Crystal, Space group, Case, observed, Functional, Remark, Result
LiNbWO6, R3, -, -, "r2SCANh, of the electrons alone, at long wavelengths", -, birefringence 0.455; refractive index 1.976
Cu3BS4, I-42m, -, -, "r2SCAN, harmonic", -, "lowest optical phonon at Γ (negative if imaginary) by r2SCAN 108 cm⁻¹; highest phonon at Γ without the LO shift by r2SCAN 617 cm⁻¹; lowest phonon among the waves that double the cell (negative if imaginary) by r2SCAN 77 cm⁻¹; most imaginary phonon (negative, or 0 if there is none) by r2SCAN 0 cm⁻¹; top of the phonon spectrum by r2SCAN 617 cm⁻¹; mean phonon frequency by r2SCAN 272 cm⁻¹"
PtGa2O5, C2/m, -, -, "r2SCAN, Reuss's bound at 300 K", -, Reuss bulk modulus at 300 K by r2SCAN 94.1 GPa
Sm8Si4O14Te5Se, I4_1/amd, -, -, r2SCANh, -, formation energy -3.0 eV per atom
MoCa3N3, P6_3/m, -, -, r2SCAN, -, formation energy -1.0 eV per atom
Ga18CdP18S, R3, -, -, "r2SCANh, of the electrons alone, at long wavelengths", -, refractive index 2.961; birefringence 0.010
CaPb4Se5, I4/m, "temperature: 600, bands: hse06, doping: 19", -, "Boltzmann transport at a constant relaxation time (r2SCAN's bands fitted to HSE06's, with spin-orbit coupling)", -, Seebeck coefficient with 10¹⁹ holes per cm³ at 600 K from the bands alone 422 μV/K; conductivity mass with 10¹⁹ holes per cm³ at 600 K 0.33 mₑ; complexity factor with 10¹⁹ holes per cm³ at 600 K 8.0; peak power factor with holes at 600 K for 10 fs 45.2 μW/(cm K²); peak power factor with holes at 600 K for 10 fs along the best axis 66.6 μW/(cm K²); ratio of the best axis's peak power factor with holes at 600 K to the worst axis's at that doping 1.9
Os4Re3Mo, Pmm2, -, -, r2SCAN, -, magnetic moment 0.0 μB per atom
Al13Cu2W5, I4/m, -, -, "Meep, on r2SCAN", -, wire-grid extinction ratio at 365 nm 51.5 dB; wire-grid transmittance at 365 nm 57 %
Na3MgP, P4/nmm, -, -, r2SCAN, -, density 1.48 g/cm³; energy above competing phases 17 meV/atom; cohesive energy 2.11 eV/atom; states at Fermi level 0.19 per eV per atom
ScZn2KO4, R-3m, -, -, r2SCAN, -, volume 13 Å³ per atom
CuYCa3Si7, P-6m2, spin-orbit: if heavy, -, r2SCAN, -, "logarithmic mean energy of the phonons that couple in r2SCAN, with any correction for spin-orbit coupling 19.8 meV; London penetration depth without defects in r2SCAN, with any correction for spin-orbit coupling 75 nm; coherence length without defects in r2SCAN, with any correction for spin-orbit coupling 75 nm; spread of the superconducting gap over the Fermi surface in r2SCAN, with any correction for spin-orbit coupling 28 %; product of λ and the phonons' mean square energy in r2SCAN, with any correction for spin-orbit coupling 510 meV²"
La2O2(CO3) (lanthanum oxycarbonate), Cmcm, -, -, HSE06, -, theoretical band gap 5.5 eV
GeRe2O6, Pbcn, -, -, Boltzmann equation in r2SCAN, -, "share of the lattice thermal conductivity that is tunnelling between modes at 300 K by the Boltzmann equation in r2SCAN 1.00 %; mean width of the phonons, as a share of their frequency, at 300 K by the Boltzmann equation in r2SCAN 0.60 %"
Zr (zirconium), R-3m, (11-20) facet, "Zr (α (hcp), P63/mmc): mean surface energy 1.9 J/m²", r2SCAN+D4, perhaps lowered by a distortion, surface energy 1.8 J/m²
BiNOF6, P-1, -, -, the Bethe-Salpeter equation for an X-ray absorption spectrum (on r2SCAN's bands), -, cross-section at the first peak of the O K edge by the Bethe-Salpeter equation 9.84 Mb